[DFT (r2SCAN)] orthorhombic La2Ga3Sn3 (Pmmm, No. 47): volume = 24.9 Å³/atom
[DFT (r2SCAN)] SrNdCuGaO5 (Cm): volume = 13.3 Å³/atom
[r2SCANh] tetragonal TiBe8Sn7As16 (I-4, No. 82): volume = 21.9 Å³/atom
[DFT (r2SCAN)] tetragonal Li3PdAu4 (P4/mmm, No. 123): volume = 15.2 Å³/atom
[DFT (r2SCAN)] orthorhombic Mg15Hf48GeN16 (Fmm2, No. 42): volume = 17.6 Å³/atom
[r2SCAN+rVV10] orthorhombic Cs3(CO3)Cl (Pnma, No. 62): volume = 26.3 Å³/atom
[DFT (r2SCAN)] triclinic Sc7MoB24O48 (P1, No. 1): volume = 11.3 Å³/atom
[DFT (r2SCAN)] cubic Ta2ReOs (Fm-3m, No. 225): volume = 16.0 Å³/atom
[r2SCAN+rVV10] HgCd4Te5 (I-4): volume = 34.7 Å³/atom
[DFT (r2SCAN)] tetragonal Sc4Sn2C (I4/mmm, No. 139): volume = 21.2 Å³/atom
[DFT (r2SCAN)] trigonal YAlTeO6 (P-31c, No. 163): volume = 11.9 Å³/atom
[DFT (r2SCAN)] orthorhombic ZrTa3C4 (Cmmm, No. 65): volume = 11.5 Å³/atom
[DFT (r2SCAN)] Ruddlesden-Popper Sr3Mn2O7: volume = 12.0 Å³/atom
[r2SCAN+U] Li4Mn3Ti5O16 (P21): volume = 10.6 Å³/atom
[r2SCANh] triclinic BiMg24Al15N32 (P1, No. 1), non-spin-polarized: volume = 11.1 Å³/atom
[DFT (r2SCAN)] triclinic Pd4Cu5Al (P-1, No. 2): volume = 13.1 Å³/atom